First-principles data

We ran HSE06 on H interstitial in amorphous SnO₂ (number of atoms: 156, sample index: 3) (remark: a learned potential made the glass; the activation energy is too high, to judge by measurements on In-Ga-Zn oxides) and found that its migration energy for long-range transport measured from the global-minimum site, charge state +1 is 1.20 eV.